First-principles data

[vdW-DF2] Ag2Te2Se [C2/m]: electronic density of states near the Fermi level (within about 0.2 eV) = 0.545 states/eV per atom
[HSE03] SrCu₂SiS₄(100) [I4̄2m, #121], slab thickness = 15.3 Å: VBM depth below vacuum = 5.5 eV